{"formula": "monoclinic Hf2ZrS4Se2", "sg": "Cm", "case": "2D sheet, 1 layer", "xc": "PET-OMat-S+D3(BJ) (machine-learned potential)", "cleavage energy [J/m2]": 0.40}
{"formula": "monoclinic PtSSe", "sg": "Cm", "case": "2D sheet, 2 layers", "xc": "rVV10", "cleavage energy [J/m2]": 0.51}
{"formula": "monoclinic HfZrSe3Te", "sg": "C2/m", "case": "2D sheet, 2 layers", "xc": "r2SCAN+D3(BJ)", "remark": "doubtful: differences from other cells or methods may come from unequal k-meshes, smearings or other settings", "cleavage energy [J/m2]": 0.38}
{"formula": "monoclinic TaWS3Se", "sg": "Pm", "case": "2D sheet, 3 layers", "xc": "vdW-DF2", "cleavage energy [J/m2]": 0.32}
{"formula": "bismoclite (bismuthyl chloride)", "case": "2D sheet, 1 layer", "xc": "rev-vdW-DF2", "cleavage energy [J/m2]": 0.38}
{"formula": "monoclinic Zr2TiS3Se3", "sg": "Cm", "case": "2D sheet, 1 layer", "xc": "PET-OMat-S+D3(BJ) (machine-learned potential)", "cleavage energy [J/m2]": 0.43}
{"formula": "rhombohedral scandium tribromide", "sg": "R-3", "case": "2D sheet, 2 layers", "xc": "HSE06+D3", "cleavage energy [J/m2]": 0.14}
{"formula": "HfTi2Se6", "sg": "P-31m", "case": "sheet, 2 layers", "xc": "r2SCAN+rVV10", "cleavage energy [J/m2]": 0.35}